Relaxed structures from a DFT study of Al on B's site next to N on B's site in BN (P63/mmc); at the measured lattice

They can include metastable forms, forms that only their symmetry keeps from distorting, and reference structures, such as a clean host or a free molecule. Many lattices were held, and may come from another functional. Learned potentials proposed many of the starting structures, and made any amorphous part.

A supercell with the defect (1 Al, 46 B and 49 N atoms, charge +2), relaxed in r2SCAN:
96
Lattice="7.512 0 6.661 -7.512 0 6.661 0 -8.6741 -6.661" pbc="T T T"
N -1.256 -7.938 -4.924
N 1.227 -7.943 -4.927
B -0.01 -7.221 -4.935
B 1.262 -7.956 -1.691
B 3.756 -7.951 -1.696
N -0.002 -7.231 -1.669
N 2.502 -7.23 -1.695
B 0.003 -5.778 -1.689
B 2.503 -5.784 -1.696
N -1.254 -5.06 -1.704
N 1.248 -5.062 -1.693
N -0.004 -2.892 -1.7
B -3.796 -7.974 -1.631
B -1.22 -7.972 -1.624
B -2.507 -5.741 -1.638
N -2.506 -7.229 -1.373
Al -2.542 -7.191 0.616
N -1.148 -8.139 1.387
N -3.88 -8.005 1.394
N -2.499 -5.609 1.351
B -5.057 -7.22 1.588
B 0.06 -7.248 1.585
N -5.009 -5.761 1.584
N -0.019 -5.809 1.576
B 1.248 -5.064 1.647
B -3.758 -4.994 1.571
B -1.256 -4.993 1.567
N 1.284 -7.939 1.691
N 3.764 -7.936 1.712
B 2.542 -7.199 1.692
B 5.016 -7.22 1.697
N 2.513 -5.765 1.667
N 5.011 -5.773 1.681
B -6.257 -5.051 1.669
B 6.267 -5.078 1.679
B 3.771 -5.042 1.665
N -3.771 -3.562 1.732
N -1.234 -3.569 1.731
N 1.257 -3.619 1.693
N 3.785 -3.585 1.654
B -2.5 -2.861 1.734
B 0.015 -2.867 1.734
B 2.506 -2.899 1.698
N 2.521 -1.464 1.725
N -2.506 -1.42 1.741
B -1.246 -0.708 1.741
B 1.258 -0.712 1.737
N 0.011 -1.429 1.751
N -0.003 -7.23 4.949
B 1.239 -7.956 4.96
B -1.259 -7.95 4.962
N -2.506 -7.229 4.966
N 2.502 -7.231 4.966
B -2.508 -5.785 4.963
B -0.005 -5.784 4.959
B 2.494 -5.78 4.963
N -3.759 -5.061 4.97
N -1.254 -5.061 4.967
N 1.251 -5.062 4.959
N 3.754 -5.061 4.955
B -6.265 -3.616 4.971
B -3.762 -3.62 4.972
B -1.254 -3.62 4.97
B 1.252 -3.617 4.966
B 3.752 -3.606 4.953
B 6.257 -3.606 4.957
N -5.012 -2.894 4.974
N -2.506 -2.892 4.986
N 0 -2.894 4.98
N 2.503 -2.892 4.964
N 5.006 -2.891 4.952
B -5.021 -1.455 4.968
B -2.509 -1.457 4.979
B 0.008 -1.455 4.975
B 2.506 -1.448 4.973
B 5.004 -1.443 4.967
N -3.759 -0.726 4.977
N -1.253 -0.726 5.007
N 1.252 -0.725 4.99
N 3.755 -0.723 4.966
N -2.399 -1.407 8.22
N -1.195 -0.756 8.216
B -3.796 -0.693 8.236
N -1.244 -3.62 8.328
B -2.466 -2.909 8.294
N 0.003 -5.774 8.355
N 1.243 -3.588 8.374
B -0.01 -2.928 8.369
B 2.5 -2.865 8.395
N -0.041 -1.433 8.36
N 2.484 -1.421 8.391
B 1.279 -0.683 8.364
B 3.761 -0.703 8.387
B -0.007 -1.447 11.633
N -1.255 -0.723 11.61
N 1.248 -0.725 11.625

A supercell with the defect (1 Al, 46 B and 49 N atoms, charge +2), relaxed in HSE06:
96
Lattice="7.512 0 6.661 -7.512 0 6.661 0 -8.6741 -6.661" pbc="T T T"
N -1.258 -7.939 -4.93
N 1.224 -7.944 -4.935
B -0.013 -7.222 -4.941
B 1.263 -7.956 -1.689
B 3.757 -7.951 -1.7
N -0.001 -7.231 -1.657
N 2.504 -7.23 -1.696
B 0.005 -5.778 -1.679
B 2.505 -5.784 -1.696
N -1.253 -5.06 -1.688
N 1.249 -5.062 -1.69
N -0.002 -2.891 -1.699
B -3.794 -7.974 -1.616
B -1.219 -7.972 -1.612
B -2.506 -5.741 -1.62
N -2.504 -7.23 -1.36
Al -2.545 -7.189 0.635
N -1.147 -8.15 1.396
N -3.884 -8.007 1.402
N -2.501 -5.607 1.365
B 0.06 -7.251 1.584
B -5.061 -7.22 1.587
N -5.012 -5.761 1.584
N -0.021 -5.811 1.576
B 1.247 -5.065 1.645
B -3.762 -4.992 1.572
B -1.256 -4.991 1.569
N 1.283 -7.94 1.684
N 3.763 -7.936 1.708
B 2.542 -7.199 1.688
B 5.014 -7.22 1.694
N 2.513 -5.765 1.666
N 5.01 -5.774 1.682
B 6.266 -5.079 1.678
B 3.771 -5.042 1.665
N -3.774 -3.56 1.721
N -1.235 -3.567 1.721
N 1.256 -3.62 1.687
N 3.785 -3.585 1.654
B -2.502 -2.86 1.724
B 0.014 -2.867 1.725
B 2.506 -2.9 1.693
N 2.52 -1.465 1.717
N -2.508 -1.42 1.732
N 0.01 -1.428 1.741
B -1.247 -0.709 1.733
B 1.257 -0.713 1.728
N -0.002 -7.23 4.949
B 1.24 -7.956 4.965
B -1.258 -7.95 4.96
N -2.505 -7.229 4.961
N 2.503 -7.231 4.979
B -2.506 -5.784 4.959
B -0.004 -5.783 4.959
B 2.496 -5.78 4.974
N -3.758 -5.061 4.967
N -1.252 -5.061 4.963
N 1.253 -5.062 4.962
N 3.756 -5.06 4.971
B -6.263 -3.616 4.971
B -3.76 -3.62 4.97
B -1.252 -3.62 4.967
B 1.254 -3.617 4.966
B 3.754 -3.606 4.96
B 6.258 -3.606 4.964
N -5.011 -2.893 4.973
N -2.505 -2.892 4.984
N 0.001 -2.894 4.978
N 2.504 -2.892 4.965
N 5.007 -2.891 4.956
B -5.019 -1.455 4.971
B -2.507 -1.457 4.984
B 0.009 -1.455 4.974
B 2.508 -1.447 4.97
B 5.005 -1.443 4.966
N -3.758 -0.726 4.987
N -1.251 -0.725 5.014
N 1.253 -0.725 4.988
N 3.756 -0.723 4.962
N -2.391 -1.404 8.221
N -1.195 -0.759 8.216
B -3.795 -0.696 8.236
B 1.252 -5.051 8.326
N -1.245 -3.621 8.328
B -2.465 -2.909 8.294
N 0.001 -5.774 8.352
N 1.24 -3.588 8.366
B -0.012 -2.929 8.363
B 2.497 -2.864 8.385
N -0.049 -1.431 8.352
N 2.481 -1.421 8.381
B 1.276 -0.683 8.356
B 3.759 -0.703 8.379
B -0.006 -1.446 11.633
N -1.253 -0.723 11.609
N 1.249 -0.724 11.625

A supercell with the defect (1 Al, 46 B and 49 N atoms, charge +2), relaxed in PBEsol:
96
Lattice="7.512 0 6.661 -7.512 0 6.661 0 -8.6741 -6.661" pbc="T T T"
N -1.254 -7.937 -4.903
N 1.232 -7.942 -4.915
B -0.007 -7.22 -4.92
B 1.261 -7.957 -1.693
B 3.755 -7.952 -1.69
N -0.002 -7.232 -1.677
N 2.502 -7.231 -1.691
B 0.002 -5.779 -1.696
B 2.502 -5.786 -1.693
B -2.508 -5.743 -1.657
N -1.255 -5.061 -1.716
N 1.247 -5.063 -1.694
N -0.005 -2.893 -1.704
B -3.796 -7.974 -1.649
B -1.223 -7.973 -1.642
N -2.507 -7.23 -1.414
Al -2.539 -7.19 0.576
N -2.497 -5.601 1.314
N -1.146 -8.138 1.364
N -3.876 -8.005 1.373
B -5.053 -7.218 1.577
B 0.053 -7.249 1.569
N -5.007 -5.76 1.57
N -0.019 -5.808 1.562
B 1.248 -5.064 1.647
B -3.757 -4.992 1.556
B -1.252 -4.991 1.552
N 1.282 -7.938 1.692
N 3.764 -7.936 1.728
B 2.54 -7.199 1.699
B 5.017 -7.219 1.712
N 2.513 -5.764 1.669
N 5.012 -5.773 1.688
B 6.269 -5.075 1.686
B -6.255 -5.049 1.672
B 3.771 -5.04 1.668
N -3.768 -3.563 1.747
N -1.233 -3.569 1.746
N 1.259 -3.619 1.703
N 3.786 -3.584 1.655
B 2.508 -2.898 1.707
N 2.527 -1.462 1.736
B -2.498 -2.861 1.755
B 0.018 -2.867 1.754
N -2.504 -1.42 1.769
N 0.015 -1.427 1.777
B -1.243 -0.708 1.769
B 1.265 -0.712 1.755
N 3.752 -5.061 4.942
B 3.751 -3.608 4.945
B 6.255 -3.607 4.949
N 5.005 -2.892 4.947
B -1.26 -7.951 4.968
B 1.237 -7.957 4.958
N -2.507 -7.23 4.975
N -0.004 -7.231 4.953
N 2.5 -7.232 4.958
B -2.509 -5.786 4.971
B -0.007 -5.785 4.961
B 2.493 -5.781 4.955
N -3.76 -5.062 4.975
N -1.255 -5.062 4.971
N 1.25 -5.063 4.957
B -6.266 -3.617 4.968
B -3.763 -3.621 4.974
B -1.255 -3.621 4.97
B 1.251 -3.618 4.961
N -5.014 -2.895 4.972
N -2.507 -2.894 4.986
N -0.001 -2.895 4.977
N 2.502 -2.893 4.959
B -5.022 -1.456 4.963
B -2.51 -1.458 4.974
B 0.007 -1.456 4.969
B 2.505 -1.449 4.971
B 5.003 -1.445 4.967
N -3.761 -0.728 4.968
N -1.254 -0.728 4.998
N 1.25 -0.726 4.987
N 3.754 -0.724 4.969
N -2.397 -1.405 8.211
N -1.195 -0.755 8.206
B -3.783 -0.698 8.226
N -1.243 -3.618 8.331
B -2.466 -2.903 8.292
N 0.005 -5.773 8.363
N 1.245 -3.587 8.386
B -0.008 -2.922 8.379
B 2.501 -2.865 8.414
N -0.043 -1.431 8.365
N 2.484 -1.421 8.412
B 1.274 -0.685 8.374
B 3.76 -0.704 8.41
B -0.008 -1.448 11.632
N -1.256 -0.724 11.615
N 1.247 -0.726 11.622

A supercell with the defect (1 Al, 46 B and 49 N atoms, charge +2), relaxed in RPBE:
96
Lattice="7.512 0 6.661 -7.512 0 6.661 0 -8.6741 -6.661" pbc="T T T"
N -1.254 -7.938 -4.93
N 1.232 -7.942 -4.914
B -0.007 -7.221 -4.936
B -3.796 -7.974 -1.651
B 1.261 -7.956 -1.694
B 3.755 -7.951 -1.699
N -0.002 -7.231 -1.682
N 2.502 -7.23 -1.699
B 0.003 -5.779 -1.699
B 2.503 -5.785 -1.698
B -2.508 -5.742 -1.66
N -1.255 -5.06 -1.72
N 1.247 -5.062 -1.692
N -0.004 -2.892 -1.689
B -1.222 -7.972 -1.644
N -2.507 -7.23 -1.41
Al -2.543 -7.191 0.582
N -2.497 -5.609 1.333
N -1.151 -8.13 1.385
N -3.871 -8.003 1.395
B -5.052 -7.219 1.591
B 0.053 -7.248 1.587
N -5.007 -5.761 1.581
N -0.019 -5.808 1.576
B 1.248 -5.064 1.647
B -3.756 -4.995 1.569
B -1.254 -4.994 1.566
N 1.282 -7.938 1.696
N 3.764 -7.937 1.704
B 2.541 -7.2 1.688
B 5.017 -7.22 1.687
N 2.513 -5.765 1.66
N 5.012 -5.773 1.667
B -6.255 -5.05 1.669
B 6.269 -5.076 1.67
B 3.771 -5.041 1.656
N -1.233 -3.57 1.748
N 1.258 -3.619 1.699
N 3.785 -3.585 1.651
B -2.499 -2.862 1.748
B 0.016 -2.868 1.746
B 2.507 -2.898 1.706
N 2.524 -1.462 1.745
N -2.504 -1.421 1.744
B -1.244 -0.709 1.743
N -3.768 -3.564 1.75
N 0.014 -1.428 1.76
B 1.263 -0.712 1.752
N -0.004 -7.23 4.946
N 3.752 -5.06 4.939
B -1.26 -7.951 4.96
B 1.237 -7.956 4.958
N -2.507 -7.229 4.955
N 2.5 -7.231 4.952
B -2.508 -5.785 4.957
B -0.006 -5.784 4.957
B 2.493 -5.78 4.953
N -3.76 -5.062 4.968
N -1.255 -5.062 4.965
N 1.25 -5.063 4.96
B -6.265 -3.617 4.98
B -3.763 -3.62 4.978
B -1.254 -3.62 4.974
B 1.251 -3.617 4.973
B 3.752 -3.606 4.952
B 6.256 -3.606 4.957
N -5.013 -2.894 4.986
N -2.507 -2.893 4.991
N -0.001 -2.895 4.989
N 2.502 -2.893 4.974
N 5.005 -2.891 4.957
B -5.022 -1.455 4.973
B -2.509 -1.458 4.975
B 0.007 -1.456 4.978
B 2.506 -1.448 4.982
B 5.003 -1.444 4.974
N -3.76 -0.727 4.967
N -1.253 -0.727 4.996
N 1.251 -0.725 4.998
N 3.754 -0.723 4.972
N -2.404 -1.407 8.226
N -1.197 -0.753 8.223
B -3.786 -0.696 8.245
N 0.005 -5.774 8.349
N -1.244 -3.619 8.325
B -2.467 -2.906 8.294
N 1.245 -3.589 8.383
B -0.008 -2.924 8.377
B 2.502 -2.866 8.409
N -0.039 -1.433 8.376
N 2.485 -1.422 8.4
B 1.276 -0.685 8.374
B 3.761 -0.704 8.389
B -0.008 -1.447 11.644
N -1.256 -0.723 11.619
N 1.247 -0.725 11.634
